{"compound": "rutile SnO2", "system": "(101) surface plane, 10.7 Å thick film", "method": "r2SCAN meta-GGA", "specific surface energy [J/m^2]": 1.74}
{"compound": "Ca2In8Sn", "space_group": "Cmmm", "system": "Ga_In center (site 3 of 3), on 1 of 24 sublattice sites", "method": "r2SCAN+SOC", "remark": "doubtful: it includes the strain energy of another functional's geometry", "substitutional energy [eV]": 0.26}
{"compound": "Ti2Ta2Co", "space_group": "I4/mmm", "system": "neutral Ta vacancy, 25-atom cell, from the pure elements", "method": "BEEF-vdW", "remark": "doubtful: it includes the strain energy of another functional's geometry", "E_form [eV]": 1.75}
{"compound": "low-pressure Mg3BN3", "system": "As_B center, on 1 of 8 sublattice sites", "method": "HSE06 hybrid DFT", "calculated widest gap in the density of states around EF [eV]": 1.969, "calculated occupied-unoccupied gap [eV]": 1.969}
{"compound": "Ta10Ga6N", "space_group": "P-31m", "system": "Al_Ga center, on 1 of 12 sublattice sites", "method": "r2SCAN meta-GGA", "unit-cell parameter a [angstrom]": 7.685, "c [angstrom]": 5.231, "average nearest-neighbor distance at the 12-coordinate dopant site [angstrom]": 2.842, "atomic volume change ΔΩ/Ω0 [%]": 0.170}
{"compound": "CaPd4In2", "space_group": "P42/mnm", "method": "r2SCAN meta-GGA", "E_form [eV/atom]": -0.57}
{"compound": "Ti2Te3", "space_group": "C2/m", "system": "(100) surface plane, 12.0 Å thick film", "method": "MS-B86bl", "workfunction [eV]": 4.25}
{"compound": "YSc2Sb3", "space_group": "I4/mmm", "system": "(100) surface plane, 4.2 Å thick film", "method": "r2SCAN+SOC", "IP [eV]": 4.63}